Compound & Space group & Theory & Volume [Å³ per atom] \\
\hline
V2B & I4/m, no. 87 & r2SCAN & 10.4 \\
La3Zn4Ga4 & Immm, no. 71 & r2SCAN & 21.8 \\
Mg2ZnO3 & Immm, no. 71 & HSE06 & 9.4 \\
Ra4Ag2O7 & P2_1/c, no. 14 & r²SCAN+U & 18.5 \\